First-principles data

formula	symmetry	case	functional	remark	ionization energy [eV]
hafnia (100) surface	No. 137	8.9 Å thick film	optB88-vdW	doubtful: the cell's symmetry or starting geometry may have kept it from a lower structure	5.52
MgS2 (001) surface	No. 205	15.2 Å thick film	LAK	-	5.95
KCd2Zn2As3 (11-20) surface	No. 166	10.5 Å thick film	DFT (PBEsol)	-	3.92
Li5NBr2 (010) surface	No. 71	6.0 Å thick film	r2SCAN meta-GGA	-	4.33
BeZnTe2 (110) surface	No. 122	10.3 Å thick film	HSE06 hybrid DFT	-	5.75
InSiTe3	-	sheet	r2SCAN meta-GGA	-	5.51
InAl2NP2 (100) surface	No. 119	9.4 Å thick film	r2SCAN meta-GGA	-	4.95
MgZrN2 (101) surface	No. 141	4.0 Å thick film	HISS	-	5.21
BaAg2GeS4 (001) surface	No. 23	4.0 Å thick film	r2SCAN meta-GGA	-	5.78
AcLaS4	-	(010) slab, ca. 8 Å thick, in the ordered crystal's own setting, outermost Ac sites occupied by Lu	SOGGA	-	4.60
MgHN (110) surface	No. 40	3.5 Å thick film	HISS	-	5.64
GaTeSiAs	No. 156	2D sheet, 3-layer stack	rev-vdW-DF2	doubtful	5.26